At the ωB97M-V//ωB97X-D3(BJ) level, the gas-phase dissociation Cu(thd)2⁻ → Cu(thd) + thd⁻ (thd: 2,2,6,6-tetramethyl-3,5-heptanedionato) (remark: not checked against measurements) shows a ΔE_diss(0 K) of 1.79 eV.

At the ωB97M-V//ωB97X-D3(BJ) level, the gas-phase dissociation AlH2(NMe2)⁺ → AlH2 + NMe2⁺ (rearranged) (remark: not checked against measurements) shows a ΔE_diss(0 K) of 1.77 eV.

According to ωB97M-V//ωB97X-D3(BJ), the gas-phase dissociation ZrH(vinyl)3⁻ (rearranged) → ZrH(vinyl)2 + C2H3⁻ (remark: not checked against measurements) has a ΔE_diss(0 K) of 3.17 eV.

At the ωB97M-V//ωB97X-D3(BJ) level, the gas-phase dissociation InCpCl2⁻ (rearranged) → InCpCl⁻ + Cl (remark: not checked against measurements) shows a ΔE_diss(0 K) of 2.59 eV.